Simulation summary

Ni$_{6}$Cu$_{2}$C (Fm$\bar{3}$m) by DFT-r2SCAN -> density of electronic states g(E) within roughly 0.2 eV on either side of the Fermi level 0.951 states/eV per atom
YHfPtPd (F$\bar{4}$3m) by MACE-MPA-0 (machine-learned potential) (remark: without LO-TO splitting) -> maximum zone-center phonon frequency (no LO-TO splitting) 160 cm^-1